Simulation summary

2H polytype of MoTe2 (P63/mmc) with selenium replacing 6.25% of the tellurium (1.6×10²¹ dopant atoms per cm³), bulk layered crystal, periodic array of neutral dopants, at the undoped r2SCAN+rVV10 lattice, no spin-orbit coupling by LAK on r2SCAN+rVV10 geometries (remark: not checked against measurements) → energy of the conduction valley at K relative to the band edge (undoped host) 0.171 eV, change on doping in the energy of the conduction valley at K relative to the band edge -0.046 eV, depth of the valence valley at K below the valence band edge (undoped host) 0.025 eV, change on doping in the depth of the valence valley at K below the valence band edge 0.047 eV
2H polytype of MoTe2 (P63/mmc) with antimony replacing 6.25% of the tellurium (1.6×10²¹ dopant atoms per cm³), bulk layered crystal, periodic array of neutral dopants, at the undoped r2SCAN+rVV10 lattice, no spin-orbit coupling by TASK on r2SCAN+rVV10 geometries (remark: not checked against measurements) → energy of the conduction valley at K relative to the band edge (undoped host) 0.027 eV, change on doping in the energy of the conduction valley at K relative to the band edge 0.022 eV, depth of the valence valley at K below the valence band edge (undoped host) 0.038 eV, change on doping in the depth of the valence valley at K below the valence band edge 0.115 eV
MoTe2 (2H polytype, P63/mmc) containing 5.4×10²⁰ O atoms per cm³ on 2.08% of its Te lattice sites, bulk layered crystal, periodic array of neutral dopants, at the undoped r2SCAN+rVV10 lattice, no spin-orbit coupling by r2SCAN on r2SCAN+rVV10 geometries (remark: not checked against measurements) → energy of the conduction valley at K relative to the band edge (undoped host) 0.139 eV, change on doping in the energy of the conduction valley at K relative to the band edge -0.059 eV, depth of the valence valley at K below the valence band edge (undoped host) 0.071 eV, change on doping in the depth of the valence valley at K below the valence band edge 0.092 eV
2H polytype of MoTe2 (P63/mmc) with bromine replacing 6.25% of the tellurium (1.6×10²¹ dopant atoms per cm³), bulk layered crystal, periodic array of neutral dopants, at the undoped r2SCAN+rVV10 lattice, site symmetry m, no spin-orbit coupling by LAK on r2SCAN+rVV10 geometries (remark: not checked against measurements; another form is close in energy, and other methods may prefer it) → energy of the conduction valley at K relative to the band edge (undoped host) 0.171 eV, depth of the valence valley at K below the valence band edge (undoped host) 0.025 eV, change on doping in the depth of the valence valley at K below the valence band edge -0.030 eV
2H-MoS2 (P63/mmc) with F on 6.25% of the S sites (2.3×10²¹ cm⁻³), bulk layered crystal, periodic array of neutral dopants, at the undoped r2SCAN+rVV10 lattice, site symmetry m, no spin-orbit coupling by HSE06 on r2SCAN+rVV10 geometries (remark: not checked against measurements; another form is close in energy, and other methods may prefer it) → energy of the conduction valley at K relative to the band edge (undoped host) 0.003 eV, change on doping in the energy of the conduction valley at K relative to the band edge -0.046 eV